Simulation summary

cubic Mn2FeGa, -2% biaxial strain parallel to (001) by PET-OMat-S (machine-learned potential) => frequency of the lowest Γ-point optical mode (negative values denote imaginary frequencies) 188.7 cm^-1
YAu2Ge2 (I4/mmm, #139), P = 3 GPa by HSE06 => frequency of the lowest Γ-point optical mode (negative values denote imaginary frequencies) 41.66 cm^-1